Simulation summary

compound & case & method & remark & result \\
\hline
charge-compensated La-doped tetragonal Hf0.5Zr0.5O2 (P42/nmc) with La on 6.25% of cation sites and vacancies on 1.56% of O sites & on a (001) polar-phase template at -2% epitaxial strain, in its own energetically favored orientation, one Hf15Zr15La2O63 quasirandom configuration & r2SCAN+rVV10 & - & mean Born effective charge of La 4.30 e; mean Born effective charge of Hf 5.29 e; mean Born effective charge of Zr 5.41 e; mean Born effective charge of O -2.68 e \\
La-doped polar orthorhombic ZrO2 (Pca2₁) with La on 6.25% of cation sites and charge-compensating vacancies on 1.56% of O sites & (001) film, in-plane biaxial strain -2%, a single quasi-random Zr30La2O63 configuration & r2SCAN+rVV10 & - & mean Born effective charge of La 4.34 e; mean Born effective charge of Zr 5.36 e; mean Born effective charge of O -2.69 e \\
charge-compensated La-doped tetragonal HfO2 (P42/nmc) with La on 12.5% of cation sites and vacancies on 3.12% of O sites & on a (111) polar-phase template at +2% epitaxial strain, in its own energetically favored orientation, one Hf28La4O62 quasirandom configuration & r2SCAN+rVV10 & the tetragonal cell is distorted, and is tetragonal only on average & mean Born effective charge of La 4.22 e; mean Born effective charge of Hf 5.16 e; mean Born effective charge of O -2.60 e \\
t-phase ZrO2 (P42/nmc) with 12.5 cation % La filled layer by layer into adjacent cation planes stacked along [010] of the polar phase and compensating vacancies at 3.12% of the O positions & Zr28La4O62 supercell, cell shape and volume relaxed to zero stress & r2SCAN+rVV10 & the tetragonal cell is distorted, and is tetragonal only on average & mean Born effective charge of La 4.26 e; mean Born effective charge of Zr 5.36 e; mean Born effective charge of O -2.70 e \\